First-principles data

an extra Co atom in silicon-rich hydrogenated amorphous silicon nitride (SiN:H) with 13% H, charge +2, Fermi level at mid-gap, mean over cells' lowest sites by PBEsol on r2SCAN geometries (remark: not checked against measurements; the glass is a bond-switching model; charge or spin leaves the guest in some cells; the glass settled further in some cells; this method may prefer other sites) → E_sol (ref. bulk Co) 3.05 eV, incorporation energy relative to an isolated Co atom -2.77 eV